Computed values

| crystal | system | method | remark | result |
|---|---|---|---|---|
| amorphous SiO2 with 1.4 free OH per nm² | one impact of a neutral 25 eV O atom, incident along the normal, aimed at a point 0.1 Å from the highest Si atom, on a line that passes 1.28 Å from O at the top and 1.96 Å from H 0.1 Å above the top, slab at 0 K | RPBE molecular dynamics | not checked against measurements; one trajectory, not a mean; a learned potential made the glass | number of bonds of the slab remaining broken among retained atoms, after relaxation 0.00 |
| (2×1) O overlayer of 0.5 ML coverage on Mo(110), O in threefold hollows | one impact of a neutral 25 eV Ar atom, normal incidence, aimed 0.1 Å from the middle of the widest gap between the top atoms, path passing 1.57 Å from Mo 0.1 Å below the top and 1.60 Å from Mo 0.1 Å below the top, slab at 0 K | r2SCAN molecular dynamics | not checked against measurements; one trajectory, not a mean | final number of broken substrate bonds 0.00 |
| aminated monoclinic HfO2(001), with 3.8 bridging NH2 and 3.8 bridging OH per nm², after adding 3.8 HF per nm² | one impact of a neutral 50 eV Ar atom, normal incidence, impact parameter 0.12 Å to F (0.3 Å above the top) and 1.94 Å to Hf (0.8 Å below the top), slab at 0 K | r2SCAN molecular dynamics | not checked against measurements; one trajectory, not a mean | number of bonds of the slab remaining broken among retained atoms, after relaxation 3; number of bonds formed anew between the slab's remaining atoms, relaxed structure 4 |
| bare Cu(111) | one impact of a neutral 25 eV O atom, incident along the normal, on a line that passes 0.71 Å from Cu at the top and 1.90 Å from Cu at the top, slab at 0 K | r2SCAN molecular dynamics | not checked against measurements; one trajectory, not a mean | final number of broken substrate bonds 0.00 |
| β-Si3N4(0001) with 6.0 OH and 6.0 NH per nm² | one impact of a neutral 25 eV Ar atom, incident along the normal, aimed at a point 0.1 Å from the highest Si atom, on a line that passes 0.96 Å from O 1.2 Å above the top and 1.84 Å from H 1.1 Å above the top, slab at 0 K | r2SCAN molecular dynamics | not checked against measurements; one trajectory, not a mean | final number of broken substrate bonds 0.00 |
| initially bare Ru(0001), after adding 15.9 O per nm² | one impact of a neutral 25 eV Ar atom, incident along the normal, on a line that passes 0.79 Å from O 1.2 Å above the top and 0.77 Å from Ru at the top, slab at 0 K | r2SCAN molecular dynamics | not checked against measurements; one trajectory, not a mean | final number of broken substrate bonds 0.00 |